First-principles data

Within DFT (r2SCAN), TaNbMn4 [No. 216] is found to have a bulk modulus of 110 GPa.